First-principles data

- c-In2O3, iridium substituting for indium, charge +3, spin 3/2, on the In site with 6 O at a mean 2.18 Å, about S6 symmetry, nucleus: In with 6 O at 2.12 to 2.26 Å, 6.12 Å from the atom with the most spin, mean of 6 alike: PBEsol on HSE06 geometries (remark: the isotropic part lacks core polarization) Fermi contact hyperfine parameter a of ¹¹⁵In -2.14 MHz, anisotropic ¹¹⁵In hyperfine interaction constant b (A∥ = a + 2b) 0.16 MHz
- zinc-blende InP (F-43m), As on In's site, charge +1, spin 1/2, about Td symmetry, nucleus: In with 4 P at 2.56 to 2.57 Å, 6.5 Å from the atom with the most spin, mean of 12 alike: DFT-HSE06 (remark: the isotropic part lacks core polarization) Fermi contact hyperfine parameter a of ¹¹⁵In 16.2 MHz, anisotropic ¹¹⁵In hyperfine interaction constant b (A∥ = a + 2b) 1.00 MHz
- InGaZnO4 (P2/m), complex of tungsten substituting for indium and a missing gallium atom, Ga and Zn ordered in rows, charge -1, spin 1/2, on the In site with 6 O at a mean 2.19 Å, about C1 symmetry, nucleus: In with 6 O at 2.13 to 2.31 Å, 3.34 Å from the atom with the most spin: DFT-HSE06 (remark: sensitive to the k-mesh; the isotropic part lacks core polarization) Fermi contact hyperfine parameter a of ¹¹⁵In 350 MHz, anisotropic ¹¹⁵In hyperfine interaction constant b (A∥ = a + 2b) 5.17 MHz